Calculated properties

- Fe(NO)₂⁻ formation from gaseous Fe(CO)(NO)₂ by electron-induced dipolar dissociation with loss of CO⁺: r²SCAN-D4//ωB97X-D3(BJ) (remark: not checked against measurements) thermochemical threshold at 0 K 13.88 eV
- Rh(CO)₃⁻ formation by electron attachment to gas-phase RhCl(CO)₃ with loss of a neutral chlorine atom: CCSD(T)//ωB97X-D3(BJ) (remark: not checked against measurements) thermochemical threshold at 0 K 1.32 eV
- gas-phase ion-pair formation e⁻ + ZrCl3(hmds) → ZrCl3⁻ + hmds⁺ (rearranged) + e⁻, hmds: bis(trimethylsilyl)amido: PBE0-D3(BJ)//ωB97X-D3(BJ) (remark: not checked against measurements; a ground state's spin is unsure) thermochemical threshold at 0 K 8.91 eV
- gas-phase dissociative ionization e⁻ + GeMe3(dmp) → GeMe3 + dmp⁺ (rearranged) + 2 e⁻, dmp: 3-dimethylaminopropyl: B2GP-PLYP-D3(BJ)//ωB97X-D3(BJ) (remark: not checked against measurements) thermochemical threshold at 0 K 8.23 eV
- the gas-phase ion-pair formation e⁻ + WCl5(NMe3) → WCl4(NMe3)⁺ + Cl⁻ + e⁻: PBE0-D3(BJ)//ωB97X-D3(BJ) (remark: not checked against measurements) thermochemical threshold at 0 K 6.36 eV
- gas-phase ion-pair formation e⁻ + GeMe3Et → GeMe2Et⁺ + CH3⁻ + e⁻: CCSD(T)//ωB97X-D3(BJ) (remark: not checked against measurements) thermochemical threshold at 0 K 9.67 eV
- the gas-phase dissociative electron attachment e⁻ + YCl2(NEt2) → YCl(NEt2) + Cl⁻: PBE0-D3(BJ)//ωB97X-D3(BJ) (remark: not checked against measurements) thermochemical threshold at 0 K 1.78 eV
- gas-phase dissociative electron attachment e⁻ + NbCl5(SMe2) → NbCl4(SMe2)⁻ + Cl: ωB97M-V//ωB97X-D3(BJ) (remark: not checked against measurements; far from the other functionals) thermochemical threshold at 0 K 0.22 eV
- the gas-phase dissociative electron attachment e⁻ + MgCpCl → MgCl + Cp⁻: CCSD(T)//ωB97X-D3(BJ) (remark: not checked against measurements) thermochemical threshold at 0 K 1.85 eV
- gas-phase dissociative electron attachment e⁻ + CrO2(NMe2)2 → CrO(NMe2)2⁻ + O: ωB97M-V//ωB97X-D3(BJ) (remark: not checked against measurements; the double hybrid and the other functionals disagree) thermochemical threshold at 0 K 3.13 eV
- the gas-phase dissociative ionization e⁻ + Pt(CO)3(PMe3) → Pt(CO)3 + PMe3⁺ + 2 e⁻: r²SCAN-D4//ωB97X-D3(BJ) (remark: not checked against measurements) thermochemical threshold at 0 K 8.88 eV
- gas-phase ion-pair formation e⁻ + Ga(SMe)3 → Ga(SMe)2⁺ + SMe⁻ + e⁻: CCSD(T)//ωB97X-D3(BJ) (remark: not checked against measurements) thermochemical threshold at 0 K 8.35 eV